Computed values

| Compound | Space group | System | Method | Remark | Result |
|---|---|---|---|---|---|
| Ti5Mo | P-1 | - | r2SCAN | - | a-axis length 2.871 Å; unit-cell edge length b 5.425 Å; lattice constant c 6.926 Å |
| Ti5Ni3 | P4/mmm | (110) surface, 8.4 Å film | PBEsol | - | DOS within ~0.2 eV of E_F 1.157 states/eV per atom |
| InPdCa2 | P4/mmm | (110) surface plane, 9.9 Å thick film | LDA | - | DOS within ~0.2 eV of E_F 0.511 states/eV per atom |
| TiTaWAl | P4mm | (110) surface, 4.6 Å film | MS-PBEl | - | WF 4.78 eV |
| RhCo2 | P4/nmm | (100) surface, 6.5 Å film | r2SCAN | doubtful: it includes the strain energy of another functional's geometry | surface energy per unit area 2.43 J/m^2 |
| SnTi4C2Se | P-6m2 | (11-20) surface plane, 8.0 Å thick film | vdW-DF3-opt2 | - | DOS within ~0.2 eV of E_F 0.546 states/eV per atom |
| NbVSb4 | Cm | (010) surface, 5.4 Å film | r2SCAN | - | WF 4.40 eV |
| Au2Sr4N | I4/mmm | - | PBEsol | - | DOS within ~0.2 eV of E_F 0.466 states/eV per atom |